Calculations on initially bare monoclinic ZrO2(-111), after adsorbing 10.5 HBr per nm² (1.33 nm² cell) with r2SCAN+rVV10 (remark: a rebuilt layer, which a real surface needn't reach; from a provisional projection) yield a bond-averaged Br-Zr ICOHP for added Br atoms with Zr coordination number 1 of -4.12 eV and an average covalent bond order ICOBI between Br and Zr for newly added Br bonded to 1 Zr of 0.88.
With ωB97X-D3(BJ), we obtain for gaseous Re(O)Me⁻ (quartet, anion of: methyloxorhenium) (remark: a ground state's spin is unsure) a R_Re–O of 1.737 Å, a R_Re–C of 2.101 Å and a bond angle ∠(C–Re–O) of 127 °.
Calculations on gaseous GeHF2Cl (name: chlorodifluorogermane) with binary-encounter-Bethe (BEB) theory on Hartree-Fock orbitals with an ωB97M-V threshold (remark: not checked against measurements) yield an electron energy E$_{max}$ at peak ionization cross section of 90 eV.
With LAK on r2SCAN geometries, we obtain for an O atom (neighbours Zn at 1.92 Å (which has 4 O), Zn at 1.96 Å (3 O), In at 2.17 Å (5 O), In at 2.29 Å (6 O); 3.41 Å from the defect) at an O vacancy holding one H (charge -1; as H on metal; the missing O was bonded to 1 In, 1 Ga and 2 Zn; nearest metals Zn at 1.9 Å, Zn at 1.9 Å, In at 2.5 Å, Ga at 2.9 Å and In at 3.4 Å) in amorphous indium gallium zinc oxide with an atomic ratio of In:Ga:Zn = 1:1:2 (remark: such values missed their lab check; a learned potential made the glass; it may ionize in a larger cell; metals trap two of the electrons, and in HSE06 such forms are almost never as stable as charge +1; includes a lasting rearrangement of the glass) an electric quadrupole coupling constant C_Q of the O-17 nucleus of 2.02 MHz and an electric field gradient asymmetry parameter of 0.33.